Computed values

[B3LYP-D4/C-PCM with no outer waters] [Pb(NH3)5]2+ in water, roughly square pyramidal, singlet: shortest bond length from Pb to ammonia = 2.494 Å, longest bond length from Pb to ammonia = 2.689 Å
[B3LYP-D4/C-PCM with no outer waters] [Pb(NH3)4(H2O)]2+ in water, roughly square pyramidal, singlet: shortest bond length from Pb to ammonia = 2.477 Å, longest bond length from Pb to ammonia = 2.674 Å, bond length from Pb to water = 2.886 Å